At the MACE-MPA-0 (machine-learned potential) level, In2Ga2Al2SbAs5 (No. 1) shows a volume of 26.4 Å3/atom. According to DFT (r2SCAN), stannite-type copper cadmium tin sulphide (+1.2% [001] uniaxial strain) has a strain energy of 0.413 meV/atom and an applied uniaxial stress (σ > 0 for tension) of 0.531 GPa. According to DFT (r2SCAN), ZrHf3Al2C2 (No. 156) (at the lattice parameters of ZrNb3Al2C2) has a near-Fermi-level density of states (DOS, window half-width ≈ 0.2 eV) of 0.334 states/eV per atom. At the r2SCAN+D3(BJ)-ATM level, CClF3 (Freon 13) (No. 36) shows a volume of 16.1 Å3/atom. According to PBEsol+DMFT, AgVO3 (silver vanadium trioxide) (No. 8) has a largest paramagnetic-state d-shell local moment at long times of 0.000 μB and a maximum equal-time d-shell moment of 1.497 μB. At the rVV10 level, Re3N (No. 187) shows a near-Fermi-level density of states (DOS, window half-width ≈ 0.4 eV) of 0.434 states/eV per atom. At the WC level, MgLaNS (No. 123) shows a calculated energy band gap of 0.22 eV. According to HSE12s, Na2MgZnAs2 (No. 115) has a min. optical phonon freq. at Γ (imag. as negative) of 80.01 1/cm.